tetragonal YNbO4 (I41/a): theory against experiment

Density
- experiment: 5.7 g/cm³ (fergusonite, tetragonal, natural mineral)
- calculated, r²SCAN+rVV10: 5.56 g/cm³
- calculated, HSE06: 5.535 g/cm³
- calculated, PBE: 5.37 g/cm³
- calculated, BEEF-vdW: 5.3 g/cm³
- calculated, PBEsol: 5.616 g/cm³
- calculated, r2SCAN: 5.502 g/cm³

Lattice constant a
- experiment: 5.16 Å (fergusonite-(Y), scheelite type)
- experiment: 5.186 Å (scheelite type)
- calculated, PBE: 5.231 Å
- calculated, PBEsol: 5.17 Å
- calculated, r2SCAN: 5.199 Å
- calculated, HSE06: 5.185 Å

Lattice constant c
- experiment: 10.89 Å (fergusonite-(Y), scheelite type)
- calculated, PBEsol: 10.88 Å
- calculated, PBE: 11.1 Å
- calculated, r2SCAN: 10.98 Å
- calculated, HSE06: 10.97 Å